## wurtzite BeO, interstitial cobalt (Co_i) diffusion, neutral charge state, unpaired electrons: 1
DFT-HSE06 results
migration barrier (within the (0 0 1) plane): 0.41 eV